| crystal | symmetry | system | theory | remark | result |
|---|---|---|---|---|---|
| TiAl3-type InPd₃ | - | -3% equibiaxial strain in (001) | HSE06 | - | calculated band gap 0.00 eV |
| Ag₂Ba₃P₄ | C2/m, No. 12 | - | HSE06 | - | calculated band gap 0.00 eV |
| ZrK₂Br₅Cl | I4mm, No. 107 | - | PBEsol | - | volume per atom 31.4 Å3/atom |
| Mn5Ga2Ge | I-4m2 | -1% biaxial strain in the (001) plane | PBEsol+DMFT | not the ground state | largest screened d-shell local moment in the paramagnetic phase 2.190 Bohr magnetons; instantaneous d-shell moment (maximum over sites) 2.775 Bohr magnetons |
| Hg₃CdS₄ | P-43m, No. 215 | +1.5% equibiaxial strain in (110) | TM | - | strain energy 2.074 meV atom⁻¹; mean in-plane stress (negative in compression) 0.922 GPa |
| NbTiO₄ | I-4m2, No. 119 | applied [100]–[001] shear of +6.75% | MACE-MPA-0 (machine-learned potential) | - | strain energy 6.993 meV atom⁻¹; shear stress τ 2.791 GPa |
| CoNi₄Nb | F-43m, No. 216 | - | PET-OMat-S (machine-learned potential) | - | E_f -0.12 eV/atom |
| ScLuH₂ClI₃ | P3m1, No. 156 | - | r2SCAN+D3(BJ) | - | electron effective mass 3.08 m0 |